Simulation summary

Calculations on SrCa12Zn6 (No. 204) with r2SCAN yield a theoretical energy band gap of 0.0 eV. With r2SCAN, we obtain for Ca3InGa2 (P4/mmm) a Drude plasma energy ħΩ_p of 6.11 eV, a root mean square (RMS) electron velocity on the Fermi surface of 9.31 ×10⁵ m/s, a figure of merit ρ_0λ of 12.5 ×10⁻¹⁶ Ω m², a lowest plasma frequency ω_p of 6.05 eV, an ω_p,max of 6.23 eV and a ρ_0λ along the best axis of 12.3 ×10⁻¹⁶ Ω m². Calculations on Sc2CrZrS6 (R3) with r2SCAN yield a net spin moment of 0.4 μB per atom. With HSE06, we obtain for Ni6PdPt5 (No. 71) a theoretical energy band gap of 0.0 eV. With r2SCAN, we obtain for ScPd2Au (No. 59) a mean net atomic charge of Sc from Bader analysis of 1.69 e, a mean net atomic charge of Pd from Bader analysis of -0.50 e and a mean net atomic charge of Au from Bader analysis of -0.69 e. With r2SCAN+rVV10, we obtain for Cs2SrYbAs2 (No. 115) an E_f of -1.0 eV per atom. Calculations on indium(II) telluride (InTe) (No. 225) with r2SCAN+rVV10 yield a Drude plasma energy ħΩ_p of 6.77 eV, a root mean square (RMS) electron velocity on the Fermi surface of 11.1 ×10⁵ m/s and a figure of merit ρ_0λ of 12.0 ×10⁻¹⁶ Ω m². With r2SCAN+rVV10 shifted to the HSE06 gap, we obtain for Ca6As2PN (No. 14) a theoretical offset of the absorption onset above the band gap of 0.16 eV, a threshold energy for direct absorption of 10 per micrometer of 2.46 eV, a linear absorption coefficient (direct transitions, 589 nm) of 1.4 per μm and a maximum theoretical PV efficiency for a 0.5-micrometer-thick absorber (direct absorption only) of 20.7 %. With r2SCAN, we obtain for Cs2Np2O7 (C2/m) an average volume per atom of 19 Å³/atom. With r2SCAN+rVV10, we obtain for C2H5CdN3O5S (P-1) an n-type DOS effective mass of 8.9 m0, a conduction band effective density of states N_c at 300 K of 6.6e+20 cm⁻³, an energy distance from the lowest conduction band to the next of 0.02 eV, an effective mass of holes of 17 m0, a valence-band density-of-states effective mass of 12 m0 and an effective density of states for holes at T = 300 K of 1e+21 cm⁻³. With r2SCAN+rVV10, we obtain for Tl2TcCl4F2 (No. 12) a theoretical smallest valence-to-conduction band separation at the same k-point of 1.85 eV and a theoretical electronic band gap E_g with SOC included of 1.67 eV. With r2SCAN+rVV10, we obtain for K6OCl4 (No. 167) a K 3p PDOS per atom integrated over occupied states of 6.0, an occupied K 3p band center relative to the valence band maximum of -13.80 eV, an O 2p PDOS per atom integrated over occupied states of 5.4, an occupied O 2p band center relative to the valence band maximum of -0.08 eV, a Cl 3p PDOS per atom integrated over occupied states of 5.8 and an occupied Cl 3p band center relative to the valence band maximum of -3.79 eV.